3R-MoSe<sub>2</sub> in R3m, No. 160, -0.75% equibiaxial strain in (0001); DFT (LDA); V/N: 19 A^3/atom
InGaNAs in P3m1, No. 156, uniaxial [1-100] strain of +3.6%; AM05; V/N: 19 A^3/atom